First-principles data

SG4 predicts that a neutral gallium-on-phosphorus antisite (site 1 of 2) in Ga3Al3N4P2 (#156) (36-atom host supercell, chemical potentials taken from the elemental phases) (remark: doubtful: it includes the strain energy of another functional's geometry) has a formation energy E_f of 1.5 eV.
DFT-PBEsol gives a Mn2Ge(10-10) slab (#194) (7.1 Å thick) a surface formation energy of 2.0 J/m².
DFT (LDA) gives a substitutional yttrium impurity at the titanium site in TiGeSe6 (#2) (substitution level 1/4) (remark: doubtful) a net μ_spin per cell of 0.000 μ_B and a largest single-site spin moment (m_max) of 0.000 μ_B.
r²SCAN+SOC predicts that Hf substituting for Ti in Ti2RuAu (P4/mmm) (1 in 16) has a density of states within about 0.4 eV of the Fermi energy of 0.829 states/eV per atom.